Relaxed structures from a DFT study of the reaction SiHCl3* → SiHCl2* + Cl* on Si-terminated PtSi(011) (axes b < a < c) precovered with 3.8 CH2CHCH2 per nm²

They can include metastable forms and reference structures, such as a clean host or a free molecule. Learned potentials proposed many of the starting structures, and made any amorphous part.

A slab (C18H30Pt48Si48), relaxed in rev-vdW-DF2 with the first 48 atoms held:
144
Lattice="13.2958 0 0 -5.9615 11.8844 0 0 0 27.5" pbc="T T F"
Si 6.135 1.099 6
Si 12.101 1.52 6
Si 1.321 4.07 6
Si 7.286 4.491 6
Si -3.494 7.041 6
Si 2.472 7.462 6
Si 4.988 10.012 6
Si -2.342 10.433 6
Pt 3.877 0.831 6.859
Pt 8.06 2.352 6.859
Pt -0.938 3.802 6.859
Pt 3.245 5.323 6.859
Pt 7.544 6.773 6.859
Pt -1.569 8.294 6.859
Pt 2.729 9.744 6.859
Pt 6.912 11.265 6.859
Pt 10.164 0.376 7.21
Pt 1.167 1.826 7.21
Pt 5.35 3.347 7.21
Pt 9.648 4.797 7.21
Pt 0.535 6.318 7.21
Pt 4.834 7.768 7.21
Pt -4.279 9.289 7.21
Pt 0.019 10.739 7.21
Si 7.906 0.108 8.069
Si 10.422 2.658 8.069
Si 3.091 3.079 8.069
Si 5.607 5.629 8.069
Si -1.723 6.051 8.069
Si 0.793 8.601 8.069
Si 6.758 9.022 8.069
Si -4.021 11.572 8.069
Si 4.608 0.151 9.099
Si 7.124 2.701 9.099
Si -0.206 3.122 9.099
Si 2.31 5.672 9.099
Si 8.275 6.093 9.099
Si -2.505 8.643 9.099
Si 3.461 9.065 9.099
Si 5.977 11.615 9.099
Pt 0.567 0.984 9.958
Pt 4.866 2.433 9.958
Pt 9.049 3.955 9.958
Pt 0.051 5.405 9.958
Pt 4.234 6.926 9.958
Pt 8.533 8.376 9.958
Pt -0.58 9.897 9.958
Pt 3.719 11.347 9.958
Pt 1.562 7.9 10.249
Pt -3.253 10.878 10.248
Pt 6.934 0.467 10.298
Pt 11.175 1.96 10.268
Pt 2.119 3.434 10.295
Pt 6.36 4.929 10.272
Pt -2.688 6.402 10.262
Pt 5.793 9.377 10.267
Si -0.687 7.588 11.036
Si 7.786 10.569 11.041
Si 2.85 1.299 11.089
Si 8.929 1.651 11.094
Si -1.956 4.26 11.104
Si 4.12 4.613 11.101
Si 6.517 7.232 11.108
Si 1.693 10.211 11.088
Si -0.468 1.233 12.29
Si 5.503 1.608 12.325
Si 8.018 4.165 12.303
Si 0.707 4.568 12.306
Si 3.24 7.126 12.298
Si 9.148 7.565 12.276
Si -1.581 10.134 12.282
Si 4.318 10.545 12.29
Pt 9.992 5.358 13.031
Pt 0.894 6.883 12.982
Pt -3.937 9.886 12.958
Pt 10.496 0.991 13.058
Pt 5.699 3.929 13.078
Pt -1.837 7.822 13.082
Pt 5.192 8.333 13.056
Pt 6.625 10.807 13.096
Pt 3.538 0.411 13.17
Pt 7.81 1.874 13.194
Pt 1.494 2.384 13.152
Pt -1.245 3.413 13.234
Pt 3.016 4.841 13.207
Pt 7.25 6.369 13.22
Pt 2.391 9.303 13.152
Pt 0.367 11.293 13.173
Si 1.244 0.067 14.1
Si 9.763 3.134 14.136
Si -1.036 5.748 14.085
Si 4.975 6.094 14.144
Si 7.462 8.729 14.093
Si 0.105 8.969 14.107
Si 2.663 11.613 14.131
Si 3.778 2.7 14.153
H 5.758 1.129 15.978
C 4.057 2.518 16.045
C 9.47 3.301 16.021
H 7.378 3.972 16.03
H 3.325 10.146 15.968
C 3.142 11.237 15.96
C -0.815 6.071 16.067
C 4.963 6.265 16.061
H 1.201 6.862 16.133
C -0.158 8.539 16.065
C 7.802 9.047 16.066
H -3.511 9.945 16.128
C -4.583 10.159 16.147
C -4.975 11.542 16.053
C 0.146 7.135 16.157
H 4.1 11.734 16.187
H 9.244 2.271 16.348
H 4.626 3.419 16.333
H 5.724 7.033 16.279
H -1.177 8.834 16.346
H 7.279 11.765 16.316
C 8.37 4.215 16.432
H 5.372 5.298 16.407
H -1.831 6.306 16.412
H 8.223 8.095 16.421
H 1.693 0.352 16.525
C 4.791 1.292 16.467
H 3.065 2.586 16.526
H 10.432 3.599 16.473
H -0.455 5.109 16.458
H 0.601 9.174 16.544
H 6.8 9.235 16.478
H 2.914 5.796 16.688
H 1.072 11.239 16.705
C 3.687 6.573 16.752
C 2.077 11.611 16.933
C 8.51 5.284 17.226
C 4.362 0.408 17.375
C 3.438 7.7 17.428
H 7.657 5.906 17.499
H 4.195 8.483 17.522
H 9.481 5.558 17.649
H -1.009 11.413 17.64
H 3.416 0.539 17.906
H 2.484 7.878 17.926
C 8.2 0.496 18.015
H 9.178 0.901 18.289
H 7.359 0.75 18.661
